LDA predicts that a neutral vacant indium site (site 4 of 7) in rhombohedral In7P3As4 in R3m (supercell size: 42 atoms) (remark: doubtful: the moment doesn't fit the electron count, so bands are partly filled on this k-mesh) has a net spin moment of the cell of 0.637 μB and a largest spin moment on one atom of 0.096 μB.

r2SCAN predicts that monoclinic Ag5Sn(100) surface in C2/m (9.5 Å thick) has a mean distance to the nearest neighbour of 2.918 Å, a distance between the film's outermost nuclei of 7.425 Å and a shortest distance between two atoms of 2.898 Å.

r2SCAN predicts that cobalt substituting for zinc in tetragonal Mn6ZnGeN2 in P4/mmm (1 out of 4) (remark: doubtful) has a lattice constant a of 3.992 Å, a lattice constant c of 7.868 Å, a mean distance from the doped site to its 12 nearest neighbours of 2.762 Å and a change in volume per atom of -0.983 %.

HSE06 predicts that a neutral Y vacancy in YAlN2 in P-4m2 (32-atom cell) has a calculated widest gap near the Fermi level of 0.651 eV, a calculated gap between filled and empty levels of 0.651 eV, a net spin moment of the cell of 3 μB and a largest spin moment on one atom of 0.559 μB.

PBEsol+DMFT gives tetragonal TaVMn2Ir2Al2 in P-4m2 a largest lasting moment of a d shell in the paramagnet of 0.089 μB and a largest instantaneous moment of a d shell of 1.806 μB.

PBEsol gives tetragonal YSc2ZrSb2 in I4mm (remark: without LO-TO splitting) a highest zone-center phonon frequency of 262 cm⁻¹.

r2SCAN gives iron substituting for cobalt in monoclinic MnCoSn4 in C2/m (1 out of 4) (remark: doubtful) a substitution energy of 0.2 eV.

r2SCAN predicts that monoclinic Ba3LaO4(010) surface in C2/m (5.7 Å thick) has a work function of 2.3 eV.

B3LYP gives magnesium substituting for zinc (next to 4 Se) in trigonal HgZn3Se2Te2 in P3m1 (1 out of 12) a calculated widest gap near the Fermi level of 0.723 eV and a calculated gap between filled and empty levels of 0.723 eV.

HSE06 gives neutral interstitial nitrogen in monoclinic YCo3 in C2/m (supercell size: 36 atoms) a net spin moment of the cell of 38.83 μB and a largest spin moment on one atom of 1.972 μB.

PBEsol gives ScNi2P2 in I4/mmm a formation energy of -1.1 eV per atom.

PBEsol+SOC gives a film with its surfaces parallel to the (0001) planes of RuIr2Co2 (ca. 10 Å thick, in the ordered crystal's own setting, outermost Ir sites occupied by Rh) a net magnetic moment of 0.8 μB per atom.

PET-OMat-S (machine-learned potential) gives a neutral Al vacancy (next to 10 Al and 1 Co) in FeCoAl12 in Amm2 (28-atom cell, from the pure elements) a formation energy of 0.3 eV.

PBEsol predicts that lead substituting for gallium in tetragonal ordered IrIn0.5Ga0.5 in P4/mmm (1 out of 8) has a density of states within about 0.4 eV of the Fermi level of 0.330 states/eV per atom.

optB86b-vdW predicts that tin substituting for titanium in tetragonal Ti2Ag in I4/mmm (1 out of 18) has a density of states within about 0.4 eV of the Fermi level of 0.850 states/eV per atom.

r2SCAN predicts that a neutral vacant strontium site in tetragonal Sr2Zr2Sb2OF2 in I4/mmm (supercell size: 36 atoms) has a density of states within about 0.4 eV of the Fermi level of 0.277 states/eV per atom.